| crystal | symmetry | case | method | result | experiment |
|---|---|---|---|---|---|
| Cu$_2$SiSe$_3$ | No. 14 | -0.75% biaxial strain in the (001) plane | GGA-PBEsol | electron effective mass 0.12 electron masses | - |
| Sc$_3$TiAl$_2$O$_9$ | No. 164 | - | GGA-PBEsol | volume 10 Å³ per atom | - |
| bcc yttrium | - | at 2 GPa | HSE | density of states within about 0.2 eV of the Fermi level 1.899 states/eV per atom; mean Fermi velocity 3.310 10⁵ m/s; shear modulus (Hill average) 7.81 GPa; Young's modulus (Hill average) 22.13 GPa; elastic constant C11 47.13 GPa; elastic constant C12 42.55 GPa | Y (hcp, P63/mmc) at ambient pressure: shear modulus = 25.8 GPa, Young's modulus = 66.3 GPa (production-grade metal) |
| Pb3Sn3S4Se2 | P3m1 | -3% uniaxial strain along [11-20], other dimensions held | HSE | theoretical smallest direct gap 0.364 eV; energy relative to the unstrained cell 7.078 meV/atom; uniaxial stress, positive in tension -2.890 GPa | - |